Simulation summary

Task: estimate the r²SCAN result for orthorhombic Ru3Er2Si5 (space group Ibam).
Answer: electrons per atom (filled shells, Er 5d) 2.2, band centre from the Fermi level (filled shells, Er 5d) -3.07 eV, electrons per atom (filled shells, Ru 4d) 7.5, band centre from the Fermi level (filled shells, Ru 4d) -2.89 eV, electrons per atom (filled shells, Si 3p) 2.7 and band centre from the Fermi level (filled shells, Si 3p) -4.03 eV

Q: What does r²SCAN give for monoclinic In3Nb4Ti2C3 (space group C2/c)?
A: The electrons per atom (filled shells, Ti 3d) is 2.8, the band centre from the Fermi level (filled shells, Ti 3d) is -2.46 eV, the electrons per atom (filled shells, Nb 4d) is 4.1, the band centre from the Fermi level (filled shells, Nb 4d) is -3.13 eV, the electrons per atom (filled shells, In 5s) is 1.1 and the band centre from the Fermi level (filled shells, In 5s) is -5.90 eV.

Q: What does r²SCAN give for Y2AgAu3Zn4 (space group P-4m2)?
A: The electrons per atom (filled shells, Zn 3d) is 10 and the band centre from the Fermi level (filled shells, Zn 3d) is -7.57 eV.

Task: estimate the r²SCAN result for Y2CuGa (space group P21/m).
Answer: electrons per atom (filled shells, Ga 4p) 2.8 and band centre from the Fermi level (filled shells, Ga 4p) -1.65 eV

Task: estimate the r²SCAN result for hexagonal Ru6ScP4 (space group P-6m2).
Answer: electrons per atom (filled shells, Sc 3d) 1.8, band centre from the Fermi level (filled shells, Sc 3d) -2.57 eV, electrons per atom (filled shells, Ru 4d) 7.3, band centre from the Fermi level (filled shells, Ru 4d) -2.87 eV, electrons per atom (filled shells, P 3p) 3.4 and band centre from the Fermi level (filled shells, P 3p) -5.20 eV

Task: estimate the r²SCAN result for tetragonal Ir5RuLa8 (space group I-4).
Answer: electrons per atom (filled shells, Ir 5d) 8.1 and band centre from the Fermi level (filled shells, Ir 5d) -2.26 eV

Q: What does r2SCAN+rVV10 give for orthorhombic Nd(HSeO3)(SeO3)·2H2O (space group P212121)?
A: The electrons per atom (filled shells, O 2p) is 4.9 and the band centre from the valence band top (filled shells, O 2p) is -2.56 eV.

Q: What does r²SCAN give for orthorhombic copper zinc silicon selenide (space group Pmn21)?
A: The electrons per atom (filled shells, Cu 3d) is 9.8, the band centre from the valence band top (filled shells, Cu 3d) is -1.91 eV, the electrons per atom (filled shells, Zn 3d) is 10, the band centre from the valence band top (filled shells, Zn 3d) is -7.57 eV, the electrons per atom (filled shells, Si 3p) is 2.3 and the electrons per atom (filled shells, Se 4p) is 4.8.

Q: What does r²SCAN give for tetragonal AgIrTi4 (space group P4/mmm)?
A: The electrons per atom (filled shells, Ti 3d) is 2.9, the band centre from the Fermi level (filled shells, Ti 3d) is -1.54 eV, the electrons per atom (filled shells, Ir 5d) is 8.0, the band centre from the Fermi level (filled shells, Ir 5d) is -3.78 eV, the electrons per atom (filled shells, Ag 4d) is 9.7 and the band centre from the Fermi level (filled shells, Ag 4d) is -5.34 eV.

Task: estimate the r2SCAN+rVV10 result for orthorhombic Sn2TiCuS5 (space group Cmc21).
Answer: electrons per atom (filled shells, Cu 3d) 9.6, band centre from the Fermi level (filled shells, Cu 3d) -2.48 eV, electrons per atom (filled shells, Ti 3d) 2.7, band centre from the Fermi level (filled shells, Ti 3d) -2.99 eV, electrons per atom (filled shells, Sn 5s) 1.7 and band centre from the Fermi level (filled shells, Sn 5s) -5.83 eV

Task: estimate the r²SCAN result for Ba2SrMg3 (space group P4/mmm).
Answer: electrons per atom (filled shells, Ba 5p) 6.0 and band centre from the Fermi level (filled shells, Ba 5p) -14.23 eV

Task: estimate the r²SCAN result for La2Au3Sn (space group Pmm2).
Answer: electrons per atom (filled shells, La 5d) 2.1, band centre from the Fermi level (filled shells, La 5d) -2.72 eV, electrons per atom (filled shells, La 4f) 0.2, band centre from the Fermi level (filled shells, La 4f) -2.03 eV, electrons per atom (filled shells, Au 5d) 9.6 and band centre from the Fermi level (filled shells, Au 5d) -4.82 eV

Q: What does r2SCAN+rVV10 give for monoclinic C17H17ClIN3O (space group Cc)?
A: The electrons per atom (filled shells, C 2p) is 2.8, the band centre from the valence band top (filled shells, C 2p) is -5.43 eV, the electrons per atom (filled shells, H 1s) is 0.7, the band centre from the valence band top (filled shells, H 1s) is -6.19 eV, the electrons per atom (filled shells, O 2p) is 4.2 and the band centre from the valence band top (filled shells, O 2p) is -5.22 eV.

Q: What does r2SCAN+rVV10 give for tetragonal Bi4Au4Ba (space group P42/nmc)?
A: The electrons per atom (filled shells, Ba 5p) is 6.0, the band centre from the Fermi level (filled shells, Ba 5p) is -14.71 eV, the electrons per atom (filled shells, Au 5d) is 9.7, the band centre from the Fermi level (filled shells, Au 5d) is -4.85 eV, the electrons per atom (filled shells, Bi 6s) is 1.9 and the band centre from the Fermi level (filled shells, Bi 6s) is -11.11 eV.

Task: estimate the r²SCAN result for tetragonal Ir2MoTa (space group I4/mmm).
Answer: electrons per atom (filled shells, Ta 5d) 3.9, band centre from the Fermi level (filled shells, Ta 5d) -2.91 eV, electrons per atom (filled shells, Mo 4d) 5.2, band centre from the Fermi level (filled shells, Mo 4d) -2.78 eV, electrons per atom (filled shells, Ir 5d) 7.9 and band centre from the Fermi level (filled shells, Ir 5d) -3.35 eV

Q: What does r²SCAN give for Zr2Pd9Bi (space group P4/mmm)?
A: The electrons per atom (filled shells, Zr 4d) is 2.7, the band centre from the Fermi level (filled shells, Zr 4d) is -3.52 eV, the electrons per atom (filled shells, Pd 4d) is 9.3, the band centre from the Fermi level (filled shells, Pd 4d) is -3.37 eV, the electrons per atom (filled shells, Bi 6s) is 1.7 and the band centre from the Fermi level (filled shells, Bi 6s) is -11.50 eV.

Task: estimate the r2SCAN+rVV10 result for Tl2IBr (space group P4/mmm).
Answer: electrons per atom (filled shells, Tl 6s) 2.0, band centre from the valence band top (filled shells, Tl 6s) -4.26 eV, electrons per atom (filled shells, Tl 6p) 0.9, electrons per atom (filled shells, I 5p) 5.2, band centre from the valence band top (filled shells, I 5p) -1.99 eV and electrons per atom (filled shells, Br 4p) 5.4

Task: estimate the r²SCAN result for BaSrPd4Ge2 (space group P-6m2).
Answer: electrons per atom (filled shells, Ba 5p) 6.0, band centre from the Fermi level (filled shells, Ba 5p) -13.89 eV, electrons per atom (filled shells, Pd 4d) 9.4, band centre from the Fermi level (filled shells, Pd 4d) -3.20 eV, electrons per atom (filled shells, Ge 4s) 1.5 and band centre from the Fermi level (filled shells, Ge 4s) -8.93 eV

Task: estimate the r²SCAN result for LaAlGe (space group P63/mmc).
Answer: electrons per atom (filled shells, La 5d) 2.3, band centre from the Fermi level (filled shells, La 5d) -2.17 eV, electrons per atom (filled shells, La 4f) 0.1, band centre from the Fermi level (filled shells, La 4f) -1.94 eV, electrons per atom (filled shells, Al 3p) 2.0 and band centre from the Fermi level (filled shells, Al 3p) -3.58 eV

Task: estimate the r2SCAN+rVV10 result for C10H8Cl2N2S2Sn (space group C2/c).
Answer: electrons per atom (filled shells, Sn 5p) 1.3, band centre from the valence band top (filled shells, Sn 5p) -4.02 eV, electrons per atom (filled shells, C 2p) 2.7, band centre from the valence band top (filled shells, C 2p) -5.20 eV, electrons per atom (filled shells, S 3p) 4.3 and band centre from the valence band top (filled shells, S 3p) -2.24 eV

Q: What does r2SCAN+rVV10 give for triclinic CAs2O5 (space group P1)?
A: The electrons per atom (filled shells, O 2p) is 4.7 and the band centre from the valence band top (filled shells, O 2p) is -3.70 eV.

Q: What does r²SCAN give for cubic Zn4RhCa (space group F-43m)?
A: The electrons per atom (filled shells, Rh 4d) is 8.8, the band centre from the Fermi level (filled shells, Rh 4d) is -1.46 eV, the electrons per atom (filled shells, Zn 3d) is 10 and the band centre from the Fermi level (filled shells, Zn 3d) is -7.35 eV.

Q: What does r2SCAN+rVV10 give for cubic Sr4P2Te (space group Fd-3m)?
A: The electrons per atom (filled shells, P 3p) is 5.0, the band centre from the valence band top (filled shells, P 3p) is -0.49 eV, the electrons per atom (filled shells, Te 5s) is 1.8, the band centre from the valence band top (filled shells, Te 5s) is -9.83 eV, the electrons per atom (filled shells, Te 5p) is 5.4 and the band centre from the valence band top (filled shells, Te 5p) is -1.44 eV.

Task: estimate the r2SCAN+U result for orthorhombic WCrIn2O8 (space group Cmmm).
Answer: electrons per atom (filled shells, W 5d) 2.9, band centre from the valence band top (filled shells, W 5d) -4.85 eV, electrons per atom (filled shells, O 2p) 4.9 and band centre from the valence band top (filled shells, O 2p) -2.95 eV